DFT results

compound & space group & case & method & result \\
\hline
Cu$_{2}$O$_{5}$Se$_{2}$Sr$_{3}$Y$_{2}$ & I4/mmm, #139 & - & DFT (PBEsol) & calculated smallest direct gap 1.096 eV \\
CGe$_{6}$Si$_{6}$Sn & R3m, #160 & - & r2SCAN meta-GGA & lattice constant a 3.873 Å; lattice constant c 66.93 Å; density 4.210 g/cm³; mean distance to the nearest neighbour 2.345 Å \\
Pt$_{3}$Sb$_{4}$Sr$_{2}$Zr & P$\bar{4}$m2, #115 & - & r2SCAN meta-GGA & lattice constant a 4.614 Å; lattice constant c 11.45 Å; density 9.119 g/cm³; mean distance to the nearest neighbour 2.883 Å; shortest distance from Pt to its first shell of neighbours 2.683 Å; longest distance from Pt to its first shell of neighbours 2.833 Å \\
MoPdTe$_{4}$ & P2$_{1}$/c, #14 & - & r2SCAN meta-GGA & energy of formation -0.18 eV/atom \\
CoAu5Al2Bi2 & P3m1 & - & MACE-MPA-0 (machine-learned potential) & volume 21.7 Å³/atom \\
BaYAgSe3 & Cmcm & +1% biaxial strain in the (001) plane & MACE-MPA-0 (machine-learned potential) & energy relative to the unstrained cell 1.578 meV/atom; mean in-plane stress, positive in tension 0.900 GPa \\
Cr$_{5}$NbW$_{4}$ & P4/mmm, #123 & - & DFT (PBEsol) & calculated band gap 0.00 eV \\
cubic BaSi$_{2}$ & - & +1.5% (001) biaxial strain & DFT (PBEsol) & energy relative to the unstrained cell 3.045 meV/atom; mean in-plane stress, positive in tension 1.348 GPa \\
Cd$_{3}$S$_{2}$Se & R3m, #160 & - & r²SCAN0 & calculated band gap 2.68 eV \\
Al$_{5}$Co$_{2}$Cu$_{2}$Ni & Cm, #8 & - & r²SCAN+rVV10 & volume 12.9 Å³/atom \\
As$_{4}$Ga$_{4}$HgS & R3m, #160 & - & HSE06 hybrid DFT & calculated band gap 1.13 eV \\
C$_{6}$Ta$_{2}$TiW$_{3}$ & P4mm, #99 & - & DFT (PBEsol) & calculated band gap 0.00 eV \\